A Sb_Al center in alpha-aluminium oxide [R-3c, no. 167] (energetically preferred configuration in each charge state) was studied in r2SCAN (remark: not checked against measurements), where its P_min (q = 0), lowest principal value of the elastic dipole tensor P_ij (P > 0 for expansion) equals 14.5 eV, its intermediate eigenvalue of the elastic dipole tensor in charge state 0 (positive for lattice expansion) equals 27.8 eV and its P_1 in the 0 charge state (elastic dipole principal values ordered P_1 ≥ P_2 ≥ P_3, positive for dilatation of the crystal) equals 27.8 eV.
A N_O center in polar orthorhombic hafnium dioxide [Pca21, no. 29] (energetically preferred configuration in each charge state) was studied in DD-r2SCAN (remark: not checked against measurements), where its lowest principal value of the defect elastic dipole, q = +1, Fermi energy at the valence-band maximum (expansion positive) equals 0.6 eV, its intermediate principal value of the force dipole tensor (elastic dipole, positive for dilation of the crystal) in the +1 charge state, E_F at the valence band top equals 8.2 eV and its largest principal value of the elastic dipole tensor in charge state +1 with the Fermi level at the VBM (positive for lattice expansion) equals 11.7 eV.
A F_O center in hexagonal germanium oxide (energetically preferred configuration in each charge state) was studied in HSE06 (remark: not checked against measurements), where its lowest principal value of the defect elastic dipole, q = -1, Fermi energy at the valence-band maximum (expansion positive) equals -4.2 eV, its intermediate principal value of the force dipole tensor (elastic dipole, positive for dilation of the crystal) in the -1 charge state, E_F at the valence band top equals 0.0 eV and its largest principal value of the elastic dipole tensor in charge state -1 with the Fermi level at the VBM (positive for lattice expansion) equals 3.0 eV.
Within DD-r2SCAN, Ga on Zn's site next to Zn on Ga's site in InGaZnO4 [P2/m] (with its cations ordered, in its lowest form at each charge) (remark: the supercell may bias an open shell's anisotropy; not checked against measurements) is found to have a lowest principal value of the defect elastic dipole, q = +1, Fermi energy at the valence-band maximum (expansion positive) of 0.7 eV, an intermediate principal value of the force dipole tensor (elastic dipole, positive for dilation of the crystal) in the +1 charge state, E_F at the valence band top of 2.1 eV and a largest principal value of the elastic dipole tensor in charge state +1 with the Fermi level at the VBM (positive for lattice expansion) of 9.1 eV.
Within r2SCAN, interstitial Ir in 4H-SiC [P63mc] (in its lowest form at each charge) (remark: not checked against measurements) is found to have a P_min (q = 0), lowest principal value of the elastic dipole tensor P_ij (P > 0 for expansion) of 25.2 eV, an intermediate eigenvalue of the elastic dipole tensor in charge state 0 (positive for lattice expansion) of 28.5 eV and a P_1 in the 0 charge state (elastic dipole principal values ordered P_1 ≥ P_2 ≥ P_3, positive for dilatation of the crystal) of 38.0 eV.
A Sr_La center in hexagonal lanthanum(III) oxide [P-3m1, no. 164] (energetically preferred configuration in each charge state) was studied in r2SCAN (remark: not checked against measurements), where its lowest principal value of the defect elastic dipole, q = -1, Fermi energy at the valence-band maximum (expansion positive) equals 0.0 eV, its intermediate principal value of the force dipole tensor (elastic dipole, positive for dilation of the crystal) in the -1 charge state, E_F at the valence band top equals 3.1 eV and its largest principal value of the elastic dipole tensor in charge state -1 with the Fermi level at the VBM (positive for lattice expansion) equals 3.1 eV.
As_Si–H_i in low quartz (silicon(IV) oxide) (energetically preferred configuration in each charge state) was studied in DD-r2SCAN (remark: not checked against measurements), where its P_min (q = 0), lowest principal value of the elastic dipole tensor P_ij (P > 0 for expansion) equals 1.0 eV, its intermediate eigenvalue of the elastic dipole tensor in charge state 0 (positive for lattice expansion) equals 5.5 eV and its P_1 in the 0 charge state (elastic dipole principal values ordered P_1 ≥ P_2 ≥ P_3, positive for dilatation of the crystal) equals 10.7 eV.
Within HSE06, Zn_Si–Na_i in diamond cubic elemental silicon [Fd-3m, no. 227] (energetically preferred configuration in each charge state) is found to have a P_min (q = 0), lowest principal value of the elastic dipole tensor P_ij (P > 0 for expansion) of 6.6 eV, an intermediate eigenvalue of the elastic dipole tensor in charge state 0 (positive for lattice expansion) of 12.3 eV and a P_1 in the 0 charge state (elastic dipole principal values ordered P_1 ≥ P_2 ≥ P_3, positive for dilatation of the crystal) of 13.1 eV.
A Mo_Ta center in WC-type tantalum(III) nitride was studied in RPBE (remark: not checked against measurements), where its P_min, lowest principal value of the elastic dipole tensor P_ij (P > 0 for expansion) equals -4.7 eV, its intermediate eigenvalue of the elastic dipole tensor (positive for lattice expansion) equals -3.0 eV and its highest principal component of the elastic dipole tensor, P_max (positive for expansion of the host) equals -3.0 eV.
Within r2SCAN, a vacancy of In next to a vacancy of P in zinc-blende InP [F-43m] (in its lowest form at each charge) is found to have a lowest principal value of the defect elastic dipole, q = -2, Fermi energy at the valence-band maximum (expansion positive) of -18.4 eV, an intermediate principal value of the force dipole tensor (elastic dipole, positive for dilation of the crystal) in the -2 charge state, E_F at the valence band top of -11.5 eV and a largest principal value of the elastic dipole tensor in charge state -2 with the Fermi level at the VBM (positive for lattice expansion) of -10.7 eV.
Within DD-r2SCAN, a Pt_Zr center in monoclinic zirconium oxide (energetically preferred configuration in each charge state) (remark: not checked against measurements) is found to have a P_min (q = 0), lowest principal value of the elastic dipole tensor P_ij (P > 0 for expansion) of -10.9 eV, an intermediate eigenvalue of the elastic dipole tensor in charge state 0 (positive for lattice expansion) of -0.6 eV and a P_1 in the 0 charge state (elastic dipole principal values ordered P_1 ≥ P_2 ≥ P_3, positive for dilatation of the crystal) of 4.8 eV.
A Cr_i center in diamond (carbon) (minimum-energy geometry along the jump path) was studied in HSE06 (remark: a rival form or path lies close; the same calculation in r2SCAN missed its lab check), where its P_min (q = 0), lowest principal value of the elastic dipole tensor P_ij (P > 0 for expansion) equals 22.1 eV, its intermediate eigenvalue of the elastic dipole tensor in charge state 0 (positive for lattice expansion) equals 43.1 eV and its P_1 in the 0 charge state (elastic dipole principal values ordered P_1 ≥ P_2 ≥ P_3, positive for dilatation of the crystal) equals 81.3 eV.
W on Ga's site in wurtzite GaN [P63mc] (in its lowest form at each charge) was studied in HSE06 (remark: not checked against measurements), where its lowest principal value of the defect elastic dipole, q = +2, Fermi energy at the valence-band maximum (expansion positive) equals 2.3 eV, its intermediate principal value of the force dipole tensor (elastic dipole, positive for dilation of the crystal) in the +2 charge state, E_F at the valence band top equals 9.2 eV and its largest principal value of the elastic dipole tensor in charge state +2 with the Fermi level at the VBM (positive for lattice expansion) equals 11.2 eV.
A Mg_Al center in 2H-aluminium nitride (energetically preferred configuration in each charge state) was studied in HSE06 (remark: not checked against measurements), where its lowest principal value of the defect elastic dipole, q = -1, Fermi energy at the valence-band maximum (expansion positive) equals -0.3 eV, its intermediate principal value of the force dipole tensor (elastic dipole, positive for dilation of the crystal) in the -1 charge state, E_F at the valence band top equals 10.9 eV and its largest principal value of the elastic dipole tensor in charge state -1 with the Fermi level at the VBM (positive for lattice expansion) equals 10.9 eV.
Within DD-r2SCAN, interstitial O in bixbyite In2O3 [Ia-3] (in its lowest form at each charge) (remark: not checked against measurements) is found to have a lowest principal value of the defect elastic dipole, q = +2, Fermi energy at the valence-band maximum (expansion positive) of 7.1 eV, an intermediate principal value of the force dipole tensor (elastic dipole, positive for dilation of the crystal) in the +2 charge state, E_F at the valence band top of 12.7 eV and a largest principal value of the elastic dipole tensor in charge state +2 with the Fermi level at the VBM (positive for lattice expansion) of 17.8 eV.
Pd on Ga's site in beta-Ga2O3 [C2/m] (in its lowest form at each charge) was studied in DD-r2SCAN (remark: not checked against measurements), where its lowest principal value of the defect elastic dipole, q = +1, Fermi energy at the valence-band maximum (expansion positive) equals 0.5 eV, its intermediate principal value of the force dipole tensor (elastic dipole, positive for dilation of the crystal) in the +1 charge state, E_F at the valence band top equals 2.2 eV and its largest principal value of the elastic dipole tensor in charge state +1 with the Fermi level at the VBM (positive for lattice expansion) equals 2.7 eV.
Y on Si's site in β-Si3N4 [P63/m] (in its lowest form at each charge) was studied in r2SCAN (remark: the supercell may bias an open shell's anisotropy; not checked against measurements), where its lowest principal value of the defect elastic dipole, q = +1, Fermi energy at the valence-band maximum (expansion positive) equals 2.1 eV, its intermediate principal value of the force dipole tensor (elastic dipole, positive for dilation of the crystal) in the +1 charge state, E_F at the valence band top equals 3.3 eV and its largest principal value of the elastic dipole tensor in charge state +1 with the Fermi level at the VBM (positive for lattice expansion) equals 31.8 eV.
A Sc_Mo center in α-moly disilicide [I4/mmm, no. 139] was studied in PBEsol (remark: not checked against measurements), where its P_min, lowest principal value of the elastic dipole tensor P_ij (P > 0 for expansion) equals 6.3 eV, its intermediate eigenvalue of the elastic dipole tensor (positive for lattice expansion) equals 6.3 eV and its highest principal component of the elastic dipole tensor, P_max (positive for expansion of the host) equals 13.8 eV.
Ge on Hf's site in HfZrO4 [Pc] (an ordered alloy, in its lowest form at each charge) was studied in r2SCAN (remark: not checked against measurements), where its P_min (q = 0), lowest principal value of the elastic dipole tensor P_ij (P > 0 for expansion) equals -7.4 eV, its intermediate eigenvalue of the elastic dipole tensor in charge state 0 (positive for lattice expansion) equals -3.5 eV and its P_1 in the 0 charge state (elastic dipole principal values ordered P_1 ≥ P_2 ≥ P_3, positive for dilatation of the crystal) equals 6.5 eV.
Within RPBE, Ag on Ni's site in MnP-type NiSi [Pnma] (remark: not checked against measurements) is found to have a P_min, lowest principal value of the elastic dipole tensor P_ij (P > 0 for expansion) of 8.1 eV, an intermediate eigenvalue of the elastic dipole tensor (positive for lattice expansion) of 10.0 eV and a highest principal component of the elastic dipole tensor, P_max (positive for expansion of the host) of 10.6 eV.